DFT results

Crystal; Case; Functional; Remark; Result
N vacancy near the interface of Si3N4 on the polar faces of Al0.25Ga0.75N; amorphous Si3N4 on Al0.25Ga0.75N(000-1) (N face), interface no. 2, 4.0 Å from the interface into the Si3N4, site with 3 Si nearest neighbours; HISS; "one site in one model; a metastable level in HSE06; the same calculation in HSE06 missed its lab check"; "thermodynamic charge-state transition energy (+2/+1) from the valence band top of Al0.25Ga0.75N 1.96 eV; thermodynamic charge-state transition energy (+1/0) from the valence band top of Al0.25Ga0.75N 4.30 eV"
near-interfacial oxygen vacancy in the Al2O3/Al0.25Ga0.75N(0001) system; amorphous Al2O3 on Al0.25Ga0.75N(000-1) (N face), interface no. 2, 3.9 Å from the interface into the Al2O3, site with 4 Al nearest neighbours; HISS; "one site in one model; the glass itself may hold the carrier; a lower structure may be missing; the same calculation in HSE06 missed its lab check"; thermodynamic charge-state transition energy (+2/0) from the valence band top of Al0.25Ga0.75N 4.52 eV